{"formula": "amorphous In-Ga-Zn-O (In:Ga:Zn = 3:2:1)", "case": "36 In atoms, quenched structure 8, no defects", "xc": "r2SCAN with semicore states", "remark": "such values missed their lab check, which had only other elements; a learned potential made the glass", "overall mean magnitude of the ¹¹⁵In NMR quadrupolar coupling C_Q [MHz]": 240, "⟨abs(C_Q)⟩ of ¹¹⁵In over the 14 sites with 5 In–O bonds each [MHz]": 248, "⟨abs(C_Q)⟩ of ¹¹⁵In over the 21 sites with 6 In–O bonds each [MHz]": 224}
{"formula": "amorphous In-Ga-Zn-O (In:Ga:Zn = 2:3:1)", "case": "O atom (bonded to 2 Ga and 1 Zn; 2.81 Å from the defect) at interstitial H (charge -1; as a hydroxyl; nearest metals Zn at 2.3 Å, Zn at 2.4 Å, In at 2.6 Å, Ga at 2.6 Å and Ga at 2.7 Å)", "xc": "r2SCAN", "remark": "such values missed their lab check; a learned potential made the glass; metals trap two of the electrons, and in HSE06 such forms are almost never as stable as charge +1; includes a lasting rearrangement of the glass", "oxygen-17 quadrupolar coupling C_Q [MHz]": 4.46, "quadrupolar asymmetry": 0.69}
{"formula": "HfF4(100) with one added HfF4 unit", "case": "reaction Hf(NMe2)2* + 2 F* → HfF2(NMe2)2(g) at the added Hf atom (originally bonded to 6 F), 1.52 nm² cell", "xc": "HSE06-D3(BJ)//r2SCAN+rVV10", "remark": "not checked against measurements", "desorption energy of the volatile etch product [eV]": 2.06}
{"formula": "indium arsenide", "sg": "F4̄3m", "case": "relaxed (111)[112̄] shear, constant hydrostatic P = 8 GPa, stress and strain measured from the pressurized state", "xc": "HSE06 on r2SCAN geometries", "remark": "not checked against measurements", "estimated ideal shear strength (ISS) at the peak strain from r2SCAN [GPa]": 2.80}
{"formula": "Zr(CH3)Cp2Cl adsorbed on Al-terminated D023-ZrAl3(110)", "xc": "optB88-vdW//rev-vdW-DF2", "remark": "the same calculation in rev-vdW-DF2 missed its lab check", "E_form using solid Zr and CH₄, HCl and H₂ gases as references [eV]": 7.44}
{"formula": "clean Co(0001)", "case": "O atom (in C4O4W; bonded to C; one of 3 alike) of the adsorbed product of the step W(CO)5* → W(CO)4* + CO* (earlier: W(CO)6 dissociates at its bond to CO), θ = 1.19 nm⁻²", "xc": "PBEsol ΔSCF on r2SCAN+rVV10 geometries", "remark": "its lab check passed, but had no case like this; the product may have lower forms; a charge-transfer final state, so the main line may lie higher", "O 1s core-level binding energy (CLBE, Fermi-level reference, aligned to one measured peak) [eV]": 531.98}
{"formula": "the reaction Rh(EtCp)(CO)2* → Rh(EtCp)(CO)* + CO* on Rh(111) precovered with 10.2 H per nm²", "case": "1.57 nm² cell", "xc": "r2SCAN+rVV10//rev-vdW-DF2", "remark": "the same calculation in rev-vdW-DF2 missed its lab check on clean surfaces' barriers; the slab's lower magnetic state isn't used", "intrinsic activation energy of the surface step, from the adsorbed reactant [eV]": 0.00, "saddle-point energy with respect to the gaseous reactant [eV]": -3.62, "change in apparent activation energy relative to the clean surface, both measured from the gas phase [eV]": 0.25}
{"formula": "bilayer of ZrSSe (Se-Zr-S from the bottom) on HfSe₂ in AbC BaC stacking", "case": "stacking listed bottom to top, anions in uppercase, layers strained to a common in-plane lattice constant", "xc": "optB86b-vdW", "remark": "not checked against measurements; sensitive to the choice of valence shells", "relative stacking energy (AbC AcB set to zero) [meV per unit cell]": -0.14, "van der Waals gap (distance between facing atomic planes) [Å]": 3.095}
{"formula": "reaction 1/2 [RuCl2(CO)3]2(g) + H2O(g) → Ru(s) + CO2(g) + 2 CO(g) + 2 HCl(g)", "xc": "ωB97M(2) with measured sublimation enthalpies", "remark": "the same calculation in ωB97M-V missed its lab check", "ΔH_rxn(298 K) [eV]": 2.07}
{"formula": "reaction 2 Co(iPr-amd)2(g) + SiH2I2(g) → Co2Si(s) + 2 HiPr-amd(g) + 2 CH3CH(CH3)NCCH2(g) + 2 CH3CN(g) + C2H4(g) + 2 H2(g) + 2 HI(g)", "case": "HiPr-amd: N,N'-diisopropylacetamidine, iPr-amd: N,N'-diisopropylacetamidinate", "xc": "RPBE//rev-vdW-DF2", "remark": "this method missed its lab check, putting depositions too far uphill", "reaction energy from total electronic energies [eV]": 2.61, "Gibbs free energy of reaction at 200 °C and 1 bar partial pressure of each gas [eV]": -4.50, "Gibbs free energy of reaction at 300 °C and 1 bar partial pressure of each gas [eV]": -5.79, "Gibbs free energy of reaction at 400 °C and 1 bar partial pressure of each gas [eV]": -7.07}
{"formula": "amorphous In-Ga-Zn-O (In:Ga:Zn = 1:1:2)", "case": "In atom (neighbours O at 2.04, 2.06, 2.06 and 2.11 Å; nearest metal Zn at 2.91 Å; 5.27 Å from the defect) at an O vacancy with one H 4.3 Å away (charge 0; as H on metal; the missing O was bonded to 2 In and 2 Zn; the metals nearest to the vacant site are Zn at 1.9 Å, In at 2.1 Å, Zn at 2.2 Å, Zn at 2.6 Å and Zn at 3.2 Å)", "xc": "r2SCAN", "remark": "not checked against measurements; a learned potential made the glass; it may ionize in a larger cell; this method's Ga and In couplings were 30 to 70% too small in two measured radicals; the isotropic part lacks core polarization; this form is never the stable one in HSE06", "¹¹⁵In isotropic hyperfine coupling constant [MHz]": 93.7, "principal value of A(¹¹⁵In) with the smallest magnitude [MHz]": 92.6, "¹¹⁵In A-tensor principal value (middle by absolute value) [MHz]": 93.0, "largest-magnitude principal value of the ¹¹⁵In hyperfine tensor [MHz]": 95.5}
{"formula": "F at the Cu(111)/TaN(0001) coincidence interface with N-terminated WC-type TaN", "case": "substitutional solute on the Cu sublattice at 1.4 Å from the interfacial plane, 0.66 nm² per solute, 4:3 supercell matching, rotation 30°, in-plane strain in TaN of -0.6% and -0.6%", "xc": "r2SCAN", "remark": "not checked against measurements; an idealized interface, with no sites tried inside the TaN", "impurity segregation energy with respect to the substitutional position in bulk Cu (negative = attractive) [eV]": -0.66}
{"formula": "silanol-terminated SiO₂(101) in the α-cristobalite structure, αOH = 4.9 OH/nm² (single silanols only)", "case": "reaction O-SiH2(NHtBu)* + O3 → O-SiH(NHtBu)(OOOH)* (oxidant's insertion; following O-H* + SiH2(NHtBu)2 → O-SiH2(NHtBu)* + tBuNH2; the grafted Si is bonded to one O of the surface), lateral cell area of 1.63 nm²", "xc": "r2SCAN+rVV10", "zero-point vibrational contribution to the activation energy out of the adsorbed precursor state [eV]": -0.05, "ZPE correction to the apparent activation barrier, measured from the separated reactants [eV]": -0.02, "ZPE correction to the adsorption energy of the unreacted adsorbed state [eV]": 0.03, "zero-point energy correction to the reaction energy from the separated reactants to the product [eV]": 0.16}
{"formula": "single Ag atom adsorbed at a close-packed step of Al(100)", "xc": "RPBE", "remark": "the same calculation in r2SCAN+rVV10 missed its lab check on barriers", "Ed on the upper terrace (hop mechanism) [eV]": 0.463, "step-edge diffusion barrier (hopping along the step's foot) [eV]": 0.322, "activation energy for hopping down over the step edge, starting at the upper edge [eV]": 0.491, "Schwoebel barrier for hopping over the step edge (descent saddle less terrace saddle) [eV]": 0.026, "exchange barrier for interlayer transport down the step, measured from the upper-edge site [eV]": 0.706, "ES barrier for descent by exchange, E_saddle(step) − E_saddle(terrace) [eV]": 0.241}
{"formula": "cubic diamond (carbon)", "case": "substitutional Ti, μ_tot(q = 0) = 0 μB, μ_tot(q = -1) = 1 μB", "xc": "HISS", "remark": "this method missed its lab check", "acceptor level (0/-) above Ev [eV]": 4.42, "acceptor level (0/-) below Ec [eV]": 1.60}
{"formula": "hydroxylated monoclinic ZrO2(001), with 7.5 bridging OH per nm², after replacing 1.9 OH per nm² by Br", "case": "reaction OH(surface) + 1/2 Br2(g) → Br(surface) + 1/2 O2(g) + 1/2 H2(g), 1.07 nm² cell", "xc": "r2SCAN+rVV10", "remark": "not checked against measurements", "integral reaction energy at this coverage, averaged from zero coverage [eV]": 1.92}
{"formula": "fourth transition state in the aqueous cleavage of the Sc-O bond of ScF2(H2O)-OSc(OH)2(H2O) (a cluster model of Sc2O3) by H2O2 (keeping its O-O bond)", "case": "3 further explicit waters, etchant at 1 mol/L, a path on which the metal first binds the new group; at this point: Sc-O breaks", "xc": "B3LYP-D4/C-PCM", "Sc–O distance to the leaving group [Å]": 3.039, "imaginary frequency (absolute value) [1/cm]": 94}
{"formula": "Br-exchanged β-Si₃N₄(101̄0) (initially 4.5 NH₂ and 4.5 NH per nm², 4.5 NH₂ per nm² replaced by Br)", "case": "reaction NH2(surface) + 1/2 Br2(g) → Br(surface) + 1/2 N2(g) + H2(g), A = 1.32 nm² per surface cell", "xc": "HSE06//r2SCAN+rVV10", "remark": "not checked against measurements", "integral reaction energy at this coverage, averaged from zero coverage [eV]": 0.59}
{"formula": "wurtzite GaN", "sg": "P63mc", "case": "Sc on Ga's site next to interstitial N, charge +1, spin 1, about Cs symmetry, nucleus: Ga with 4 N at 1.90 to 1.98 Å, 2.71 Å from the atom with the most spin, mean of 2 alike", "xc": "DD-PBE0 on HSE06 geometries", "⁶⁹Ga nuclear quadrupole coupling eQV_zz/h [MHz]": 46.3, "∫(ρ↑ − ρ↓) dV over the atom's Voronoi cell [electrons]": 0.037}
{"formula": "cleavage of the Al–As bond by HF in water for the AlCl₂(H₂O)-AsH₂ cluster model of AlAs", "case": "reactants plus 3 explicit H2O, etchant conc. 1 M, direct non-adduct route", "xc": "ωB97M-V/C-PCM//B3LYP-D4", "remark": "this method missed its lab check; the metal has fewer neighbors than in many solids, so may react far more easily than its film; the metal may hold too few waters; ωB97M-V's barriers on metals are below measured ones", "free energy of activation ΔG_act (25 °C, max. rise from reactants or any prior minimum) [kJ/mol]": 75.9, "common logarithm of the transition-state theory (TST) rate per bond per second in 1 molar etchant at 25 °C": -0.5}
{"formula": "gallium arsenide", "sg": "F4̄3m", "case": "Ge_As at the Ga core of the 90° Shockley partial dislocation, Burgers vector 1/6⟨112⟩, line along ⟨110⟩, glide plane (111), core structure: glide set, with the double-period reconstruction, one defect per 16.0 Å of line", "xc": "HSE06 on r2SCAN geometries", "remark": "the same calculation in r2SCAN missed its lab check in Si; includes the potential of a charged line, which depends on the cell", "dislocation binding energy for a Fermi level 0.45 eV above the valence band maximum, positive if attractive [eV]": 0.73, "dislocation binding energy for a Fermi level 1.19 eV above the valence band maximum, positive if attractive [eV]": 0.10}
{"formula": "amorphous Ga-Zn oxide (Ga:Zn = 2:1)", "case": "O atom (bonded to 3 Ga; to 2 Ga and 2 Zn without the defect; 1.74 Å from the defect) at an O vacancy (charge +2; the missing O was bonded to 3 Ga; nearest metals Ga at 2.0 Å, Ga at 2.5 Å, Ga at 3.1 Å, Ga at 3.5 Å and Ga at 3.5 Å)", "xc": "r2SCAN", "remark": "such values missed their lab check; a learned potential made the glass", "oxygen-17 quadrupolar coupling C_Q [MHz]": 5.17, "quadrupolar asymmetry": 0.67}
{"formula": "gaseous B(iPr)3", "case": "name: triisopropylborane", "xc": "ωB97M-V//ωB97X-D3(BJ)", "vertical ionization potential [eV]": 9.47, "adiabatic ionization energy (AIE) [eV]": 8.60}
{"formula": "sapphire (alumina)", "case": "Si–H complex (Si_{Al}–Hᵢ), total magnetic moment 1 μB for q = +1 and 0 μB for q = 0, metastable configuration at q = +1", "xc": "HISS", "remark": "one charge is never the lowest (negative U); such values missed their lab check", "relaxation energy in charge state +1, from the equilibrium geometry of charge state 0 [eV]": 2.43, "electron–phonon coupling strength (Huang–Rhys factor) in charge state +1, from the geometry of charge state 0": 25, "energy of the effective phonon mode at charge +1, 1D configuration coordinate for the +1/0 transition [meV]": 96, "relaxation energy in charge state 0, from the equilibrium geometry of charge state +1 [eV]": 3.11, "electron–phonon coupling strength (Huang–Rhys factor) in charge state 0, from the geometry of charge state +1": 36, "energy of the effective phonon mode at charge 0, 1D configuration coordinate for the +1/0 transition [meV]": 85}
{"formula": "bare tetragonal SrTiO3(001), SrO-ended", "case": "ordered monolayer of the phosphonic acid C18H39O3P (R-PO(OH)2 → RPO3H* + H*, R = octadecyl, H* on a surface anion)", "xc": "optB88-vdW on rev-vdW-DF2 geometries", "remark": "not checked against measurements; a small difference, which magnifies errors; at one density or more, protons moved, so the layer isn't quite the equation's product; at one density or more, includes a rearrangement of the surface", "energy change per molecule added on taking the packing density from 2.20 to 3.30 per nm² (negative if energy is released) [eV]": -5.4, "energy change per molecule added on taking the packing density from 3.30 to 4.95 per nm² (negative if energy is released) [eV]": -4.2}
{"formula": "hydroxylated β-Ga₂O₃ substrate, (010) face, OH site density 5.8 nm^-2 (terminal) and 5.8 nm^-2 (bridging)", "case": "reaction OH* + phenol → OPh* + H2O (surface group's replacement), lateral cell area of 1.37 nm²", "xc": "HSE06-D3(BJ)//r2SCAN+rVV10", "remark": "not checked against measurements; the barrier may be largely the molecule's release from another site", "transition-state energy relative to the adsorbed state [eV]": 0.59, "relative energy of the transition state (zero = separated reactants) [eV]": -0.45, "reverse activation barrier measured from the adsorbed final state [eV]": 0.20, "effective energy barrier including the desorption step (largest climb from any state to any later state) [eV]": 0.77}
{"formula": "cassiterite (tin dioxide)", "case": "Sc on the Sn site, μ_tot(q = 0) = 1 μB, μ_tot(q = -1) = 0 μB", "xc": "DD-r2SCAN", "remark": "such barriers missed their lab check, and real ones can be far lower", "classical electron capture barrier at charge 0 from the configuration coordinate diagram [eV]": 0.35}
{"formula": "In-doped ZnSe (F-43m, 6.25% of Zn sites substituted, 1.4×10²¹ cm⁻³)", "case": "neutral dopants arranged periodically, fixed undoped r2SCAN cell, without spin-orbit interaction", "xc": "HSE06 on r2SCAN geometries", "remark": "not checked against measurements", "calculated Eg (undoped host) [eV]": 2.377}
{"formula": "the reactant complex of the gas-phase oxidative addition Rh(Me-amd)(CO)2 + HF → RhH(Me-amd)F(CO)2", "case": "singlet; Me-amd: N,N'-dimethylacetamidinate", "xc": "PW6B95-D3(BJ)//ωB97X-D3(BJ)", "remark": "not checked against measurements", "relative enthalpy at 298 K (vs. separated reactants) [kJ/mol]": -36.4}
{"formula": "rupture of the Ge–O linkage of GeF₃–OSi(OH)₃ (a molecular model of germanium silicate) on reaction with HCl in water", "case": "associative reaction path, 1 M etchant as a preformed complex, 3 added explicit waters", "xc": "r2SCAN-D4/SMD//B3LYP-D4", "remark": "this method missed its lab check; the change with temperature is unreliable", "log₁₀(k_TST/s⁻¹) per bond (80 °C, [preassociated etchant] = 1 M)": 8.5}
{"formula": "zircon (ZrSiO₄)", "case": "La–La complex (La_{Zr}–La_{Zr}), charge +2, spin 2, about C2 symmetry, nucleus: O with 1 Si at 1.66 Å, 1 Zr at 2.15 Å and 1 La at 2.73 Å, 5.14 Å from the atom with the most spin, mean of 2 alike", "xc": "HSE06", "remark": "the defect's images may have set the spin's place", "p-orbital spin population in the atom's PAW sphere [electrons]": 0.426}
{"formula": "ferroelectric LiNbO3", "sg": "R3c", "case": "Er on Nb's site", "xc": "DD-RSH-CAM", "remark": "this charge state isn't settled", "shortest Er–O separation, defect charge +4 [Å]": 2.06, "displacement of Er from the lattice site in charge state +4 [Å]": 0.40, "shortest Er–O separation, defect charge +3 [Å]": 2.08, "displacement of Er from the lattice site in charge state +3 [Å]": 0.34, "shortest Er–O separation, defect charge +2 [Å]": 2.09, "displacement of Er from the lattice site in charge state +2 [Å]": 0.27}